La₃Zn₄Si₄ (Immm, No. 71) was studied in r2SCAN, where its unscreened plasma energy of the conduction electrons equals 2.78 eV, its lowest bare plasma energy over all polarisations equals 2.61 eV, its lowest plasmon energy ħω_pl equals 13.88 eV, its solar absorptance of an opaque sample equals 48 %, its light transmittance τv of a 10 nm layer equals 22 % and its width of the hyperbolic region equals 0.00 eV.
Within r2SCAN, Hf₅Ge₃P (P6₃/mcm, No. 193) is found to have an unscreened plasma energy of the conduction electrons of 3.27 eV, a lowest bare plasma energy over all polarisations of 2.73 eV, a lowest plasmon energy ħω_pl of 19.04 eV, a solar absorptance of an opaque sample of 47 %, a light transmittance τv of a 10 nm layer of 21 % and a width of the hyperbolic region of 0.00 eV.